{"formula": "CH3 adsorbed on Mo(110) already carrying 3.6 PF3 adsorbates per square nanometre", "case": "1.12 nm² of surface per periodic cell", "xc": "rev-vdW-DF2", "shortest C–Mo bond length between adsorbate and surface [Å]": 2.29, "length of the longest C-H bond within the adsorbed species [Å]": 1.13}